Calculated properties

Task: estimate the anisotropic Eliashberg theory in r2SCAN result for Tl3Se2 (thallium selenide) (space group R-3m).
Answer: superconducting temperature by anisotropic Eliashberg theory in r2SCAN 2.8 K

Task: estimate the anisotropic Eliashberg theory in r2SCAN result for Ti2InN (titanium indium nitride) (space group R-3m).
Answer: superconducting temperature by anisotropic Eliashberg theory in r2SCAN 6.9 K
Measurements on Ti2InN (Cr2AlC type, P63/mmc) find a superconducting temperature of 7.3 K (polycrystal, resistivity).

Q: What does anisotropic Eliashberg theory in r2SCAN give for rock-salt LaO (space group Fm-3m)?
A: The superconducting temperature by anisotropic Eliashberg theory in r2SCAN is 12.6 K.

Task: estimate the anisotropic Eliashberg theory in r2SCAN result for Y2ZrH8 (yttrium zirconium hydride) (space group R-3m).
Answer: superconducting temperature by anisotropic Eliashberg theory in r2SCAN 0.6 K

Q: What does anisotropic Eliashberg theory in r2SCAN give for MgTiRh2 intermetallic (space group Fm-3m)?
A: The superconducting temperature by anisotropic Eliashberg theory in r2SCAN is 0.0 K.

Task: estimate the anisotropic Eliashberg theory in r2SCAN result for Zr2Mo3Al (space group P63/mmc).
Answer: superconducting temperature by anisotropic Eliashberg theory in r2SCAN 2.9 K

Q: What does anisotropic Eliashberg theory in r2SCAN give for Zr2TiTc2 (space group I4/mmm)?
A: The superconducting temperature by anisotropic Eliashberg theory in r2SCAN is 20.8 K.

Task: estimate the anisotropic Eliashberg theory in r2SCAN result for LaSi2 (space group P6/mmm).
Answer: superconducting temperature by anisotropic Eliashberg theory in r2SCAN 12.9 K
In experiments on LaSi2 (C_c), the superconducting temperature is 2.3 K.

Q: What does anisotropic Eliashberg theory in r2SCAN give for AgCdAl8 (space group P3m1)?
A: The superconducting temperature by anisotropic Eliashberg theory in r2SCAN is 0.5 K.

Task: estimate the anisotropic Eliashberg theory in r2SCAN result for NbPd intermetallic (space group P4/mmm).
Answer: superconducting temperature by anisotropic Eliashberg theory in r2SCAN 2.9 K
When NbPd (CrFe type (tetragonal), P42/mnm) is measured, the superconducting temperature is 2 K.

Q: What does anisotropic Eliashberg theory in r2SCAN give for LiSc2Al intermetallic (space group Fm-3m)?
A: The superconducting temperature by anisotropic Eliashberg theory in r2SCAN is 0.0 K.

Q: What does anisotropic Eliashberg theory in r2SCAN give for La4PtZn intermetallic (space group Pmn21)?
A: The superconducting temperature by anisotropic Eliashberg theory in r2SCAN is 4.8 K.

Q: What does anisotropic Eliashberg theory in r2SCAN give for Ti2CN (space group R-3m)?
A: The superconducting temperature by anisotropic Eliashberg theory in r2SCAN is 2.4 K.

Q: What does anisotropic Eliashberg theory in r2SCAN give for Lu3Th intermetallic (space group Pm-3m)?
A: The superconducting temperature by anisotropic Eliashberg theory in r2SCAN is 1.7 K.

Q: What does anisotropic Eliashberg theory in r2SCAN give for Ba1 F1 Nb4 O5 (space group P4/mmm)?
A: The superconducting temperature by anisotropic Eliashberg theory in r2SCAN is 0.2 K.

Task: estimate the anisotropic Eliashberg theory in r2SCAN result for HfZrCu intermetallic (space group I4mm).
Answer: superconducting temperature by anisotropic Eliashberg theory in r2SCAN 0.1 K

Q: What does anisotropic Eliashberg theory in r2SCAN give for Li2MgTl intermetallic (space group F-43m)?
A: The superconducting temperature by anisotropic Eliashberg theory in r2SCAN is 0.1 K.

Q: What does anisotropic Eliashberg theory in r2SCAN give for ScAg2 intermetallic (space group I4/mmm)?
A: The superconducting temperature by anisotropic Eliashberg theory in r2SCAN is 0.0 K.

Task: estimate the anisotropic Eliashberg theory in r2SCAN result for CaTi2N3 (calcium titanium nitride) (space group Immm).
Answer: superconducting temperature by anisotropic Eliashberg theory in r2SCAN 2.0 K

Q: What does anisotropic Eliashberg theory in r2SCAN give for LiAl3 intermetallic (space group P63/mmc)?
A: The superconducting temperature by anisotropic Eliashberg theory in r2SCAN is 1.3 K.

Task: estimate the anisotropic Eliashberg theory in r2SCAN result for PtAu2 (space group I4/mmm).
Answer: superconducting temperature by anisotropic Eliashberg theory in r2SCAN 0.0 K

Q: What does anisotropic Eliashberg theory in r2SCAN give for Cu3Tl2Ga10 (space group I4/mmm)?
A: The superconducting temperature by anisotropic Eliashberg theory in r2SCAN is 2.7 K.

Q: What does anisotropic Eliashberg theory in r2SCAN give for LuRh3B2 (lutetium rhodium boride) (space group P6/mmm)?
A: The superconducting temperature by anisotropic Eliashberg theory in r2SCAN is 7.2 K.

Task: estimate the anisotropic Eliashberg theory in r2SCAN result for Li7In (space group Fm-3m).
Answer: superconducting temperature by anisotropic Eliashberg theory in r2SCAN 1.4 K